Calculated properties

Q: What does rev-vdW-DF2 give for Nb1 Pt1 Se2 Te2 (P3m1)?
A: The D(E) averaged from about 0.2 eV below to about 0.2 eV above E$_F$ is 0.544 states/eV per atom.

Q: What does DFT (PBE) give for Ag1 Au7 (Pmmm)?
A: The mean atomic volume is 17.8 Å³ per atom.

Task: estimate the DFT (PBE) result for Sn7Ge3Si2 (P3m1).
Answer: mean atomic volume 30.3 Å³ per atom

Q: What does DFT (PBE) give for a free-standing 2D crystal of Cu2 S2 Se2 W1 (-1.6% biaxial strain in its plane)?
A: The calculated E$_g$^dir is 1.690 eV.

Q: What does DFT (PBE) give for Nb1 O4 Sc1 (P2$_1$/c)?
A: The mean distance between the scandium site and the 6 closest atoms is 2.181 angstrom.

Task: estimate the DFT (PBEsol) result for Y2Lu5GaN8 (P4/mmm).
Answer: formation enthalpy -1.62 eV atom⁻¹

Task: estimate the DFT (PBE) result for a free-standing 2D crystal of S3 Se1 W2 (-2% biaxial strain in its plane).
Answer: mean nearest-neighbour distance 2.426 angstrom, vertical distance between the top and bottom atoms 3.349 angstrom, shortest W–neighbor distance in the first coordination shell 2.401 angstrom and longest W bond length in the first coordination shell 2.536 angstrom

Task: estimate the DFT (PBE) result for CuPt-ordered Ga$_2$PAs (+2.25% biaxial strain in the (0001) plane).
Answer: strain energy 10.49 meV/atom and mean in-plane stress (negative in compression) 3.321 GPa